{"compound": "TaAu", "system": "film, in (101) orientation,, slab thickness ca. 12 Å, Miller indices {111} in the underlying cubic lattice, Nb substitution at the outermost Ta positions", "method": "PBEsol", "mean density of states in a window of roughly ±0.2 eV centred on EF [states/eV per atom]": 0.815}
{"compound": "vanadium monoboride(110) surface", "space_group": "I4₁/amd", "system": "film thickness 5.3 Å", "method": "PBEsol", "mean density of states in a window of roughly ±0.2 eV centred on EF [states/eV per atom]": 0.564}